| compound | symmetry | case | method | remark | result |
|---|---|---|---|---|---|
| SrCuAgGeS3Se | P1 | at 8 GPa | PET-OMAD-S (machine-learned potential) | - | lowest optical-branch frequency at the BZ center (negative for an imaginary mode) 52.72 1/cm |
| Mg2RuGa3 | R-3m | -3% biaxial strain in the (0001) plane | DFT (r2SCAN) | - | lowest optical-branch frequency at the BZ center (negative for an imaginary mode) 57.18 1/cm |
| CaCu2SiSe4 | I-42m | - | PBEsol+U+D4 | - | lowest optical-branch frequency at the BZ center (negative for an imaginary mode) 20.69 1/cm |
| KAg2PSe4 | I-42m | on the lattice of KAg2PS4 | PET-OMat-S+D3(BJ) (machine-learned potential) | - | lowest optical-branch frequency at the BZ center (negative for an imaginary mode) -39.67 1/cm |
| Zr5Mo | C2/m | +2.4% biaxial strain in the (001) plane, other dimensions held | PET-OMat-S (machine-learned potential) | - | lowest optical-branch frequency at the BZ center (negative for an imaginary mode) 37.06 1/cm |
| Na2SnGeBr6 | R3 | - | DFT (r2SCAN) | doubtful: this method may have relaxed the cell to another structure than the given one | lowest optical-branch frequency at the BZ center (negative for an imaginary mode) 26.21 1/cm |
| K2MgTiTe4 | I-42m | - | vdW-DF2 | - | lowest optical-branch frequency at the BZ center (negative for an imaginary mode) 49.37 1/cm |
| BeHg4Se5 | I-4 | - | DFT (r2SCAN) | - | lowest optical-branch frequency at the BZ center (negative for an imaginary mode) 22.97 1/cm; lattice thermal conductivity perpendicular to the c axis at 300 K 0.483 W/m-K |
| Mg2Zn3Te5 | I-4m2 | - | DFT-PBEsol | - | lowest optical-branch frequency at the BZ center (negative for an imaginary mode) 31.47 1/cm |
| HfSi2 | P6222 | - | PET-MAD-S 1.6 (machine-learned potential) | - | lowest optical-branch frequency at the BZ center (negative for an imaginary mode) 104.4 1/cm |
| MgZn4S4Se | Imm2 | - | DFT (r2SCAN) | - | lowest optical-branch frequency at the BZ center (negative for an imaginary mode) 58.13 1/cm; lattice thermal conductivity (κxx + κyy + κzz)/3 at 300 K 13.09 W/m-K; isotropic average of the lattice thermal conductivity tensor at 300 K in the absence of isotopic disorder 13.59 W/m-K |
| ZrPt3Si2 | P6/mmm | on the lattice of ZrCo3Si2 | PET-OMat-S (machine-learned potential) | - | lowest optical-branch frequency at the BZ center (negative for an imaginary mode) -77.62 1/cm |